Simulation summary

r2SCAN+U run on monoclinic NbVO4 (P2_1/c) finished: abs(CQ) for V = 9.25 MHz, highest NQR transition frequency for V = 1.97 MHz
r²SCAN run on paraelectric barium aluminum oxide finished: abs(CQ) for Al = 2.44 MHz, highest NQR transition frequency for Al = 0.733 MHz
r²SCAN run on trigonal Ca3Pd9B2Bi (P-3m1) finished: abs(CQ) for Bi = 119 MHz, highest NQR transition frequency for Bi = 19.9 MHz
r²SCAN run on La6ZrO12 (R-3) finished: abs(CQ) for Zr = 49.1 MHz, highest NQR transition frequency for Zr = 14.7 MHz
r²SCAN run on BaAg2ZnGa (Imm2) finished: abs(CQ) for Zn = 6.52 MHz, highest NQR transition frequency for Zn = 1.90 MHz, EFG tensor eigenvalue Vzz for Ga = 3.26 ×10²¹ V/m², EFG asymmetry (Ga) = 0.98, abs(CQ) for Ga = 13.5 MHz, highest NQR transition frequency for Ga = 7.74 MHz
r²SCAN run on CaMg14Hf (P-6m2) finished: abs(CQ) for Hf = 541 MHz, highest NQR transition frequency for Hf = 116 MHz
r2SCAN+rVV10 run on monoclinic CaLuAuTe3 (P2_1/m) finished: abs(CQ) for Lu = 344 MHz, highest NQR transition frequency for Lu = 66.8 MHz
r2SCAN+U run on triclinic cupric molybdate (CuMoO4) (P-1) finished: abs(CQ) for Mo = 5.76 MHz, highest NQR transition frequency for Mo = 1.56 MHz